Calculated properties

bare, unpassivated (10-10) AlN, surface Al atom (bonded to 3 N, and to F of the adsorbate; 0.1 Å below the adsorbate-free surface's top heavy atom) beside reacted hexafluoroacetylacetone (enol) (split into C5H2F5O2 (on Al and N) and F (on Al)), coverage 1.08 per nm² / r2SCAN on r2SCAN+rVV10 geometries (remark: other products may be lower) / Bader atomic charge q(Al) in the electronic ground state 2.40 e / Bader charge on core-ionised Al, counting the hole's positive charge 2.66 e